Calculated properties

Q: What does transition-state theory on optB88-vdW//r2SCAN+rVV10 give for the reaction [C4H10O3Si]H* + RuO4 → [C4H10O3Si]ORuO2(OH)* at a full inhibitor layer of butyltrihydroxysilane (bound by Si(nBu)(OH)3 → SiC4H11O3* + ½ H2; 5.1 per nm²) on bare (0001) face of ruthenium (1.57 nm² cell, gas at 10 Pa) (remark: not checked against measurements; the adsorbed precursor is ionized, so this holds only at about one per cell; with estimated vibrations)?
A: The log k (base 10, k in s⁻¹) for the surface reaction from the adsorbed state at 250 °C is -2.4.

Q: What does transition-state theory on rev-vdW-DF2//r2SCAN+rVV10 give for the reaction 2 CH3SO3* → C2H6SO3* + SO3* at a full inhibitor layer of methanesulfonic acid (bound by MeSO3H → CH3SO3* + ½ H2; 5.6 per nm²) on TiN(100) (clean surface) (1.78 nm² cell) (remark: r2SCAN+rVV10 missed its lab check on layers' densities and losses; faster ways of decomposing weren't searched; other bonds change too; the product can fall back, so it assumes a further step that takes 1 s; the products may lie far above their lowest places; with estimated vibrations)?
A: The log10 of the site-normalised net rate (s⁻¹) at 150 °C, parallel reactions not considered is -22.5, the log10 of the site-normalised net rate (s⁻¹) at 250 °C, parallel reactions not considered is -18.1, the log10 of the site-normalised net rate (s⁻¹) at 350 °C, parallel reactions not considered is -15.2 and the log10 of the site-normalised net rate (s⁻¹) at 450 °C, parallel reactions not considered is -13.0.

Task: estimate the r2SCAN+rVV10 result for RuO4 adsorbed on W(110), with half a layer of O in threefold hollows (2×1) (1.13 nm² cell) (remark: not checked against measurements; a bond of the adsorbed molecule is much longer than in the gas; includes a rearrangement of the surface).
Answer: non-dissociative adsorption energy (negative if bound) -7.41 eV

Task: estimate the transition-state theory on rev-vdW-DF2//r2SCAN+rVV10 result for the reaction Ru(EtCp)2 → C14H17Ru* + H* (by C-H scission; Ru(EtCp)2 = bis(ethylcyclopentadienyl)ruthenium) at a full inhibitor layer of imidazole (bound by imidazole → C3H3N2* + ½ H2; 6.1 per nm²), less one molecule per cell, on bare (111) face of copper (1.48 nm² cell, gas at 10 Pa) (remark: not checked against measurements; assumes that the H is carried off; with estimated vibrations).
Answer: log10 of the site-normalised net rate (s⁻¹) at 150 °C, parallel reactions not considered -18.9, log10 of the site-normalised net rate (s⁻¹) at 250 °C, parallel reactions not considered -15.4 and log10 of the site-normalised net rate (s⁻¹) at 350 °C, parallel reactions not considered -13.0

Q: What does r2SCAN+rVV10 give for bis(ethylbenzene)molybdenum adsorbed on α-cristobalite SiO2(101) with 4.9 Si-H per nm² (1.63 nm² cell) (remark: not checked against measurements)?
A: The non-dissociative adsorption energy (negative if bound) is -0.58 eV.

Q: What does ωB97M-V//r2SCAN+rVV10 give for the reaction [C7H5O2]* + HfCl4 → Cl* + [C7H5O2]HfCl3* at a full inhibitor layer of benzoic acid (bound by PhCOOH + OH* → C7H5O2* + H2O; 5.0 per nm²), less one molecule per cell, on a-HfO2 slab with 6.7 surface OH per nm² (1.19 nm² cell) (remark: not checked against measurements; in the adsorbed product the ligand only bridges to the surface; one patch of a glass that a learned potential made; other bonds change too)?
A: The ΔE, separated reactants → adsorbed products is -0.61 eV.

Q: What does transition-state theory on rev-vdW-DF2//r2SCAN+rVV10 give for HfCl4 adsorbed on a full inhibitor layer of 3-hexyne (bound by hexyne + H* → C6H11*; 2.7 per nm²), less one molecule per cell, on a-WO3 surface (4.1 OH nm⁻²) representing the native oxide of tungsten (1.46 nm² cell) (remark: not checked against measurements; one patch of a glass that a learned potential made; the adsorbed precursor has a lower state, perhaps behind a barrier; with estimated vibrations)?
A: The Arrhenius activation energy for molecular desorption (250 °C) is 0.66 eV, the log10 of the molecular desorption rate constant in s⁻¹ at 150 °C is 8.8, the log10 of the molecular desorption rate constant in s⁻¹ at 250 °C is 10.3 and the log10 of the molecular desorption rate constant in s⁻¹ at 350 °C is 11.3.

Q: What does RPBE//r2SCAN+rVV10 give for the reaction N-H* + Hf(NMe2)4 → N-Hf(NMe2)3* + HNMe2 (Hf(NMe2)4 = tetrakis(dimethylamido)hafnium) on θ-TaN(0001) with 1 ML NH on the next-layer N sites (0.89 nm² cell) (remark: r2SCAN+rVV10 missed its lab check on barriers; a structure isn't fully relaxed; crowded by its periodic images; its electronic state is in doubt)?
A: The ETS − EIS, with the adsorbed state as initial state (IS) is 2.61 eV.

Q: What does r2SCAN+rVV10 give for the reaction C8H17S* + H2 → OctSH + H* at a full inhibitor layer of 1-octanethiol (bound by OctSH + OH* → C8H17S* + H2O; 4.5 per nm²) on a-Al2O3 slab with 7.2 surface OH per nm² (1.11 nm² cell) (remark: this method missed its lab check on layers' densities and losses; one patch of a glass that a learned potential made; the slab has a lower form)?
A: The ETS − EIS, with the adsorbed state as initial state (IS) is 1.46 eV, the ETS relative to the separated reactants is 1.40 eV, the ΔE, separated reactants → adsorbed products is 0.76 eV, the reaction energy to the fully separated products, referenced to the separated reactants is 1.76 eV and the energy of desorption of the volatile product is 0.99 eV.

Task: estimate the transition-state theory on HSE06-D3(BJ)//r2SCAN+rVV10 result for the reaction [C2H3O2]* + MoCp2H2 → H* + [C2H3O2]MoH(C5H5)2 (MoCp2H2 = bis(cyclopentadienyl)dihydridomolybdenum) at a full inhibitor layer of acetic acid (bound by AcOH + NH2* → C2H3O2* + NH3; 4.3 per nm²), less one molecule per cell, on a-Si3N4 surface bearing 4.3 NH2 groups and 4.3 NH groups per nm² (1.16 nm² cell, gas at 10 Pa) (remark: not checked against measurements; its edge-sharing tetrahedra may be unusually reactive; one patch of a glass that a learned potential made; the slab has a lower form; with estimated vibrations).
Answer: Arrhenius activation energy for desorption of the gaseous product at 250 °C 1.16 eV and log10 k in s⁻¹ for the product desorption step at 250 °C 8.5

Q: What does transition-state theory on optB88-vdW//r2SCAN+rVV10 (no better than guessing on published processes) give for the initial uptake of (benzene)(1,3-cyclohexadiene)ruthenium with no inhibitor on TiN(111) with a monolayer of O occupying the next N sites and an H:O ratio of 1:3 in that layer, versus amorphous SiO2 with 4.1 OH per nm² (precursor at 10 Pa) (remark: r2SCAN+rVV10 missed its lab check on sticking probabilities; first steps on ideal surfaces, not a film's selectivity; one patch of a glass that a learned potential made; the limits are for a further step that takes 1 s or no time; the slab has a lower form; this approach missed its lab check on selectivity; uptake on SiO2 may be too low; uptake on oxidised TiN may be too low)?
A: The lower limit of log10 of the uptake rate on oxidized TiN over that on SiO2 at 150 °C is -11.3, the lower limit of log10 of the uptake rate on oxidized TiN over that on SiO2 at 250 °C is -12.1, the lower limit of log10 of the uptake rate on oxidized TiN over that on SiO2 at 350 °C is -12.3, the upper limit of log10 of the uptake rate on oxidised TiN over that on SiO2 at 150 °C is -8.8, the upper limit of log10 of the uptake rate on oxidised TiN over that on SiO2 at 250 °C is -4.3 and the upper limit of log10 of the uptake rate on oxidised TiN over that on SiO2 at 350 °C is -1.2.

Task: estimate the transition-state theory on rev-vdW-DF2//r2SCAN+rVV10 result for the reaction [C6H6N]* + Si(OH)(OtBu)3 → OH* + [C6H6N]Si(OtBu)3* (Si(OH)(OtBu)3 = tris(tert-butoxy)(hydroxy)silane) at a full inhibitor layer of aniline (bound by aniline → C6H6N* + ½ H2; 2.6 per nm²) on bare (110) face of molybdenum (1.54 nm² cell, gas at 10 Pa) (remark: not checked against measurements; the product can fall back, so it assumes a further step that takes 1 s; with estimated vibrations).
Answer: log10 of the site-normalised net rate (s⁻¹) at 150 °C, parallel reactions not considered -23.2, log10 of the site-normalised net rate (s⁻¹) at 250 °C, parallel reactions not considered -19.5 and log10 of the site-normalised net rate (s⁻¹) at 350 °C, parallel reactions not considered -18.1

Q: What does ωB97M-V//r2SCAN+rVV10 give for H2O adsorbed on a full inhibitor layer of butylphosphonic acid (bound by BuPO3H2 + H* → PC4H10O3* + H2; 5.1 per nm²) on H-terminated Si(100)-(2×1), one H per surface dimer atom (1.18 nm² cell) (remark: r2SCAN+rVV10 missed its lab check on layers' densities and losses)?
A: The non-dissociative adsorption energy (negative if bound) is -0.44 eV.

Q: What does transition-state theory on r2SCAN+rVV10 (no better than guessing on published processes) give for the initial uptake of tetrakis(ethylmethylamido)hafnium with no inhibitor on bare TiC(100) vs. a-SiO2, σ(OH) = 4.1 nm⁻² (precursor at 10 Pa) (remark: this method missed its lab check on sticking probabilities; first steps on ideal surfaces, not a film's selectivity; one patch of a glass that a learned potential made; the limits are for a further step that takes 1 s or no time; the slab has a lower form; this approach missed its lab check on selectivity; uptake on SiO2 may be too high; uptake on TiC(100) may be too high)?
A: The lower limit of log10 of the uptake rate on TiC(100) over that on SiO2 at 250 °C is -2.8, the lower limit of log10 of the uptake rate on TiC(100) over that on SiO2 at 350 °C is -5.9, the upper estimate of the log10 relative uptake rate, TiC (100) versus SiO2, at 250 °C is 0.0 and the upper estimate of the log10 relative uptake rate, TiC (100) versus SiO2, at 350 °C is -0.1.

Task: estimate the r2SCAN+rVV10 result for the reaction RuEt(CO)2* + H2 → RuH(CO)2* + C2H6 on wurtzite CoO(0001) with 5.7 bridging OH per nm² (a model of cobalt's native oxide), carrying the product of O-H* + RuCpEt(CO)2 → O-RuEt(CO)2* + CpH (1.40 nm² cell) (remark: not checked against measurements; a higher saddle may lie on the way).
Answer: ETS − EIS, with the adsorbed state as initial state (IS) 0.81 eV and ETS relative to the separated reactants 0.69 eV

Task: estimate the transition-state theory on HSE06-D3(BJ)//r2SCAN+rVV10 result for the reaction Ru(EtCp)2 → Ru(EtCp)* + EtCp* (Ru(EtCp)2 = bis(ethylcyclopentadienyl)ruthenium) at a full inhibitor layer of aniline (bound by aniline + OH* → C6H6N* + H2O; 4.9 per nm²) on hydroxylated wurtzite ZnO(0001), with 5.6 bridging OH per nm² (1.44 nm² cell, gas at 10 Pa) (remark: not checked against measurements; from a constrained structure, not a true saddle; the final products' energy is unknown; the polar slab has an unscreened field; with estimated vibrations).
Answer: log10 of the site-normalised net rate (s⁻¹) at 150 °C, parallel reactions not considered -112.6, log10 of the site-normalised net rate (s⁻¹) at 250 °C, parallel reactions not considered -91.2 and log10 of the site-normalised net rate (s⁻¹) at 350 °C, parallel reactions not considered -76.7

Q: What does transition-state theory on optB88-vdW//r2SCAN+rVV10 give for the reaction Ru(tmm)(CO)3 → C7H5O3Ru* + H* (by C-H scission, on the surface's metal atoms; Ru(tmm)(CO)3 = tricarbonyl(trimethylenemethane)ruthenium) on bare tetragonal W2N(001), of the β-Mo2N type (1.46 nm² cell, gas at 10 Pa) (remark: r2SCAN+rVV10 missed its lab check on sticking probabilities; its electronic state is in doubt; the adsorbed molecule has a nearly broken bond; the slab has a lower form)?
A: The Arrhenius activation energy of the reaction from the adsorbed state at 250 °C is 0.52 eV and the log k (base 10, k in s⁻¹) for the surface reaction from the adsorbed state at 250 °C is 8.0.

Q: What does transition-state theory on optB88-vdW//r2SCAN+rVV10 give for the reaction O-H* + Hf(NMe2)4 → O-Hf(NMe2)3* + HNMe2 (Hf(NMe2)4 = tetrakis(dimethylamido)hafnium) at a full inhibitor layer of (dimethylamino)trimethylsilane (bound by SiMe3(NMe2) + H* → SiC3H9* + C2H7N; 3.3 per nm²), less one molecule per cell, on Si0.5Ge0.5(100), with OH on each dimer's Si and H on its Ge, on alternate sides of the row (1.22 nm² cell, gas at 10 Pa) (remark: not checked against measurements; from a constrained structure, not a true saddle; one random arrangement of the alloy; with estimated vibrations)?
A: The Arrhenius activation energy of the reaction from the adsorbed state at 250 °C is 0.24 eV, the log k (base 10, k in s⁻¹) for the surface reaction from the adsorbed state at 250 °C is 6.4, the log10 of the reverse rate constant in s⁻¹ at 250 °C is 6.9 and the decadic logarithm of the reaction probability per incident molecule at 250 °C is -3.6.

Task: estimate the HSE06-D3(BJ)//r2SCAN+rVV10 result for the reaction [C4H9O3P]H* + Ru(EtCp)2 → [C4H9O3P]Ru(EtCp)* + EtCpH (Ru(EtCp)2 = bis(ethylcyclopentadienyl)ruthenium) at a full inhibitor layer of butylphosphonic acid (bound by BuPO3H2 + OH* → PC4H10O3* + H2O; 3.4 per nm²) on amorphous MoO3, OH coverage 4.1 nm⁻² (native MoOx model) (1.46 nm² cell) (remark: not checked against measurements; its electronic state is in doubt; may be too low, as electrons probably enter the slab's coarsely sampled conduction band; one patch of a glass that a learned potential made).
Answer: ETS relative to the separated reactants 2.06 eV, ETS − EIS, with the adsorbed state as initial state (IS) 2.68 eV and reaction energy to the fully separated products, referenced to the separated reactants 2.60 eV